DFT results

| Compound | Symmetry | Method | Remark | Net magnetic moment [μB/atom] |
|---|---|---|---|---|
| Ni3(O2)4 | R-3 | r²SCAN | - | 0.1 |
| L21 YAg<sub>2</sub>In | - | r²SCAN | - | 0.0 |
| Ni11CuIn2AlTe2 | I4mm | r²SCAN | the magnetic order is undecided | 0.0 |
| MnAlB | Cmcm | r²SCAN | - | 0.0 |
| LiAlSn<sub>2</sub>S<sub>4</sub> | P-1, triclinic | HSE06+D3 | - | 0.0 |
| Y<sub>5</sub>GaTe<sub>4</sub> | C2/m, monoclinic | r2SCAN+rVV10 | - | 0.0 |
| In<sub>2</sub>AlP<sub>3</sub> | Imm2, orthorhombic | HSE | - | 0.0 |
| LiGaAlSbO6 | Pna21 | r²SCAN | - | 0.0 |
| Ca<sub>3</sub>CoO<sub>4</sub> | I-43m, cubic | r²SCAN | the magnetic order is undecided | 0.4 |
| Nb15TcC16 | Im-3m | r²SCAN | - | 0.0 |
| Sc<sub>6</sub>Nb<sub>3</sub>C<sub>8</sub> | P-31m, trigonal | r²SCAN | - | 0.1 |
| GaTiTe2 | P63/mmc | r²SCAN | the magnetic order is undecided | 0.3 |
| Ca<sub>7</sub>Al | Fm-3m, cubic | r²SCAN | - | 0.0 |
| BaCu<sub>2</sub>O<sub>4</sub> | Pnma, orthorhombic | GGA-PBEsol | - | 0.0 |
| ZrAuZn | P6<sub>3</sub>/mmc, hexagonal | r²SCAN | - | 0.0 |
| Ti<sub>7</sub>Al<sub>13</sub> | Pmmm, orthorhombic | r²SCAN | - | 0.0 |
| Bi<sub>8</sub>Cu<sub>7</sub>S<sub>15</sub> | Pm, monoclinic | r²SCAN | - | 0.0 |
| Ba<sub>5</sub>BeTa<sub>24</sub>O<sub>66</sub> | P3, trigonal | r²SCAN | - | 0.0 |
| In<sub>4</sub>AsP<sub>3</sub> | I-42m, tetragonal | r2SCANh | - | 0.0 |
| MgIn7V7O28(SO4) | P1 | r2SCANh | - | 0.0 |
| Ag<sub>2</sub>Hg<sub>2</sub>PdF<sub>18</sub> | P-3, trigonal | r2SCAN+rVV10 | - | 0.0 |
| Sc<sub>2</sub>HfO<sub>5</sub> | Cmcm, orthorhombic | HSE | - | 0.0 |
| SrTa<sub>19</sub>Ru<sub>10</sub> | P4/mmm, tetragonal | r²SCAN | the magnetic order is undecided | 0.0 |
| CsBa<sub>2</sub>La<sub>4</sub>Al<sub>3</sub>Ti<sub>2</sub>Ta<sub>2</sub>O<sub>22</sub> | Cmcm, orthorhombic | r²SCAN | - | 0.0 |